DFT results

Task: estimate the DFT-PBEsol result for zirconium incorporated on the uranium sublattice (ZrU) in Ag1 Cu4 U1 in F-43m (on 1 of 4 sublattice sites) (remark: not the ground state).
Answer: electronic density of states near the Fermi level (within about 0.4 eV) 1.187 states/eV per atom, spin polarization P close to the Fermi level 64.61 %, total spin magnetic moment of the cell 4.241 μB and maximum atom-resolved spin moment 1.487 μB

Q: What does DFT-PBEsol give for palladium incorporated on the silver sublattice (PdAg) in Ag1 In1 Ni4 in F-43m (on 1 of 4 sublattice sites) (remark: not the ground state; doubtful)?
A: The substitutional energy is -0.6 eV.